DFT results

## amorphous InGaZnO_x (In/Ga/Zn molar ratio 2/1/1), O atom (bonded to 1 Ga and 3 Zn at 1.88 to 2.09 Å), defect-free, melt-quenched sample 3
r2SCAN results
remark: such values missed their lab check; a learned potential made the glass
C_Q (e²qQ/h) of ¹⁷O: 3.71 MHz
η (EFG): 0.21

## MoSi2 (space group I4/mmm)
RPBE on rescaled r2SCAN geometries results
remark: not checked against measurements
bulk ballistic conductance per unit area along [010] at room temperature: 0.112 ×10¹⁵ S/m²

## F at the Σ3 (112)[1-10] symmetric tilt grain boundary in fcc Ir, one solute atom per 0.72 nm²
RPBE results
remark: only its sign in r2SCAN was checked against measurements
effect of solute on work of separation, per solute atom, Rice-Wang (positive = cohesion-enhancing, negative = embrittling), without solute rearrangement to other surface sites: -2.07 eV

## Co substituting for Ru at the Σ5 (310)[001] symmetric tilt grain boundary in CsCl-type RuAl, 1.18 solute atoms per nm²
PBEsol results
m_Co, magnetic moment of the Co solute: 1.39 Bohr magnetons

## clean (0001) surface of cobalt, tetrakis(dimethylamido)hafnium adsorbed on a full inhibitor layer of acetylacetone (enol) (bound by Hacac → C5H7O2* + ½ H2; 2.7 per nm²), less one molecule per cell,, 1.47 nm² supercell, gas pressure 10 Pa
transition-state theory on rev-vdW-DF2//r2SCAN+rVV10 results
remark: not checked against measurements; with estimated vibrations
common logarithm of the fraction of sites occupied by the intact molecule at equilibrium at 250 °C, disregarding reactions: -15.7

## O_i in a supercell of m-HfO2(010) between W(110) electrode slabs, 1.7 angstrom from the electrode's outer atomic plane at interface no. 1, 9.4×10¹³ per square centimetre
HSE06 results
remark: one site in one model; not checked against measurements
formation energy at the metal gate Fermi level, chemical potential from O2 molecules: -4.79 eV

## InGaZnO4 quenched into the amorphous state at 270 K ps⁻¹, O atom (bonded to 1 In, 2 Ga and 1 Zn; 3.69 Å from the defect) at interstitial H (charge -1; as H on metal; nearest metals Ga at 1.6 Å, Ga at 2.0 Å, In at 2.6 Å, Zn at 3.5 Å and Zn at 3.5 Å)
r2SCAN results
remark: such values missed their lab check; a learned potential made the glass; usually not the lowest form at this charge
C_Q (e²qQ/h) of ¹⁷O: -3.04 MHz
η (EFG): 0.36

## an O vacancy near the interface of amorphous SiO2 on amorphous InGaZnO4, 2.2 Å into the amorphous InGaZnO4 from interface 2, at a site bonded to 1 Ga + 2 Zn
TASK results
remark: one site in one model; one charge is only metastable; the glass itself may hold the carrier; the defect moves or rebonds away from this site; not converged with the cell's size; an unsure charge correction; a lower structure may be missing; the same calculation in HSE06 missed its lab check
(+2/+1) charge transition level above the a-InGaZnO4 VBM: 2.73 eV

## wurtzite GaN (space group P63mc), Br on N's site, charge +2, no free-carrier scattering, 1e20 defects/cm³, averaged over directions
PBEsol (partly with r2SCAN force constants) + T-matrix and Boltzmann transport results
remark: the same calculation in r2SCAN missed its lab check on dopants that give free carriers
lattice thermal conductivity κ_L at room temperature in the mass-only approximation for defect scattering: 155 W/mK

## m-HfO2(-111) fluorinated to 18.3 F per nm², ligand transfer F* + SiCl4 → Cl* + SiFCl3, which hands Cl to a top Hf atom (originally bonded to 5 F and 3 O; already with 2 Cl in place of as many F; already 2.8 Å from its original site), surface area of 1.31 nm² per cell
ωB97M-V//r2SCAN+rVV10 results
remark: not checked against measurements; the starting surface has a lower form; the surface is metastable, as it has a lower form
adsorption energy E_ads prior to reaction, with negative values for exothermic adsorption: -0.71 eV
energy change from the separated reactants to the products as adsorbed, desorption not included: -1.08 eV
energy of the separated products relative to the separated reactants, in the most stable surface configuration found: -0.36 eV

## adsorbed MoO2(HCl)(NH)Cl on β-phase Mo2N(001) with a mixed Mo–N termination
rev-vdW-DF2 results
remark: some starts fell apart, so it may be short-lived
molybdenum–nitrogen bond length in the adsorbate: 1.97 Å
nitrogen–hydrogen bond length in the adsorbate: 1.02 Å
length of the longest Mo-O bond within the adsorbed species: 1.96 Å

## wurtzite AlN alloyed with Gd at 8.33% of the cation sites, +3% biaxially strained (0001) film, disorder represented by a single Al44Gd4N48 SQS, concerted polarization flip through the flat-layered hexagonal structure
r2SCAN+rVV10 results
remark: 4f levels left out
average volume per cation in the transition-state structure: 20.25 Å3
(c/a)_TS: 1.345
calculated E_gap (at the transition state): 2.9 eV